Calculated properties

DFT-r2SCAN gives tetragonal PtNaPS4 (space group I4/mcm) an a of 7.318 angstrom, a c-axis lattice parameter of 12.45 angstrom, a crystallographic density Dx of 3.760 g/cc, an average nearest-neighbor distance of 2.249 angstrom, a shortest Pt–X distance (X in the first shell) of 2.332 angstrom and a largest Pt–ligand distance in the first coordination shell of 2.332 angstrom.
PET-OMat-S (machine-learned potential) predicts that monoclinic InSi3C3N (space group Pm) has an arithmetic mean of the Voigt and Reuss shear moduli of 135.1 GPa, an E_VRH of 325.5 GPa, a Poisson's ratio νH in the Hill approximation of 0.204, a Vickers hardness HV from an empirical formula of 20.41 GPa, a polycrystalline P-wave velocity of 9.016 km/s and an aggregate shear-wave velocity VS of 5.497 km/s.
DFT-PBEsol predicts that VW (space group Amm2) has a λ of 0.445 and a mean free path of electrons at room temperature of 7.782 nm.
DFT-r2SCAN gives TiTe2 (space group P63mc) (remark: doubtful: it includes the strain energy of another functional's geometry) a formation energy per atom of -0.82 eV per atom. Experiment gives TiTe2 (P-3m1) a formation enthalpy of -50.9 kcal/mol.